Computed values

Within DFT (r2SCAN), the 180° domain wall on (110) in tetragonal PbTiO3 (at -1% biaxial strain across the polar axis) (remark: the same calculation in r2SCAN+rVV10 missed its lab check) is found to have a domain wall width 2ξ from a tanh fit of 2.3 Å.

the 180° domain wall on the (110) plane in tetragonal KNbO3 (under -3% biaxial strain in the plane normal to the polar axis) was studied in DFT-PBEsol (remark: the same calculation in r2SCAN+rVV10 missed its lab check), where its domain wall width 2ξ from a tanh fit equals 2.8 Å.

the (11-20) 180° domain boundary of R3c LiTaO3 (Y wall at -1% equibiaxial strain transverse to Ps) was studied in DFT-PBEsol, where its domain wall width 2ξ from a tanh fit equals 2.8 Å.

Within DFT-PBEsol, the 180° domain wall on (10-10) in R3c LiNbO3 (the X wall, at -1% biaxial strain across the polar axis) is found to have a domain wall width 2ξ from a tanh fit of 2.0 Å.

Within DFT (r2SCAN), the 180° domain wall on the (110) plane in tetragonal BaTiO3 (under -2.5% biaxial strain in the plane normal to the polar axis) (remark: the same calculation in r2SCAN+rVV10 missed its lab check) is found to have a domain wall width 2ξ from a tanh fit of 3.0 Å.